## W(110) (clean surface), (cyclopentadienyl)tris(dimethylamido)hafnium adsorbed on a full inhibitor layer of ethanol (bound by EtOH → C2H5O* + ½ H2; 6.7 per nm²), surface cell area 1.48 nm²
r2SCAN+rVV10 results
remark: not checked against measurements
E_ads of the molecule (negative = bound): -0.77 eV

## a-SiO2 (4.1 OH/nm²), MoCl5 adsorbed on a full inhibitor layer of butyl(dimethylamino)dimethylsilane (bound by SiMe2(nBu)(NMe2) + H* → SiC6H15* + C2H7N; 2.1 per nm²), less one molecule per cell,, surface cell area 1.45 nm²
r2SCAN+rVV10 results
remark: not checked against measurements; one patch of a glass that a learned potential made; the slab has a lower form
E_ads of the molecule (negative = bound): -0.68 eV

## non-crystalline Si3N4 with 4.3 surface NH2 and 4.3 surface NH per square nanometer, 1,2-ethanedithiol adsorbed, surface cell area 1.16 nm²
optB88-vdW//r2SCAN+rVV10 results
remark: not checked against measurements; one patch of a glass that a learned potential made; the slab has a lower form
E_ads of the molecule (negative = bound): -0.89 eV

## bare TiN(100) surface, MoOCl4 adsorbed on a full inhibitor layer of acetylacetone (enol) (bound by Hacac → C5H7O2* + ½ H2; 3.4 per nm²), less one molecule per cell,, surface cell area 1.78 nm²
optB88-vdW//r2SCAN+rVV10 results
remark: not checked against measurements; its electronic state is in doubt
E_ads of the molecule (negative = bound): -2.85 eV